r²SCAN+rVV10 predicts that Bi2Cd (Pnnm) has a density of electronic states at εF of 0.47 per eV per atom. r²SCAN gives SrBa5 (Cmmm) an enthalpy of formation of -0.02 eV/atom. r²SCAN with spin–orbit coupling gives AgYTeS (R-3m) a spin-splitting energy ΔE (VB) of 0.00 meV, a valence-band linear Rashba/Dresselhaus spin-splitting coefficient of 0.00 eV Å, a conduction band spin-splitting energy of 0.00 meV and a k-linear conduction-band spin-splitting coefficient of 0.00 eV Å. r²SCAN gives ZnIn2Sn (P4/mmm) a principal EFG component Vzz at the Zn site of 2.41 ×10²¹ V/m², an electric field gradient asymmetry η at the zinc nucleus of 0.00, a magnitude of CQ(Zn) of 7.10 MHz, a highest Zn NQR frequency of 2.13 MHz, a principal EFG component Vzz at the In site of 6.76 ×10²¹ V/m² and an electric field gradient asymmetry η at the indium nucleus of 0.15.